First-principles data

Formula, Symmetry, System, Theory, VBM depth below vacuum [eV]
WMoO4, Cm, "freestanding sheet, number of layers: 1", HSE06@PBE, 6.9
Cs2MoTlF6(110) surface, Fm-3m, 13.5 Å thick, DFT (LDA), 3.0
HfGeO4, I-4m2, "(100) surface, 3.8 Å film", DFT-PBE, 7.6
Li4NH, -, "(001) film, about 10 Å thick", PBE0@PBE, 3.6
In5GaTe5Se, -, freestanding sheet, DFT-PBE, 5.5
monoclinic ZrO2(100) surface, P21/c, 5.1 Å thick, DFT-PBE, 7.3
ZrSiO4, I-4m2, "(100) surface, 3.7 Å film", HSE06@PBE, 8.6
Li3LaBi2(10-10) surface, P-3m1, 16.2 Å thick, DFT-r2SCAN, 3.8
InGaP2(11-20) surface, P3m1, 6.0 Å thick, PBEsol+D3, 5.5
Ga2AlAsSb2, P3m1, "(11-20) surface, 6.5 Å film", DFT-PBE, 4.9
hafnon (HfSiO4), -, "(110) slab, 4.7 Å thick", DFT-PBE, 7.8
WMoO6, Pmn21, "freestanding sheet, 2-layer stack", rev-vdW-DF2, 8.4